formula	symmetry	case	functional	remark	formation energy [eV]
In₂GaAlO₆ (indium gallium aluminum oxide)	P6̄m2	neutral missing O atom (next to 3 Al), 30-atom supercell, referenced to the pure elements	MACE-MPA-0 (machine-learned potential)	-	6.14
Sn₅C₄Ge	Cm	neutral missing Sn atom (site 5 of 5), 30-atom supercell, referenced to the pure elements	r2SCAN+rVV10	-	5.21
Ge₃Si₇	Imm2	neutral missing Ge atom (site 1 of 2), 30-atom host supercell, Si-rich regime	DFT (PBE)	doubtful: it includes the strain energy of another functional's geometry	3.37
Ta₂NbC₃ (tantalum niobium carbide)	P3̄m1	neutral interstitial N atom, 24-atom supercell, referenced to the pure elements	PET-OMat-S (machine-learned potential)	-	3.98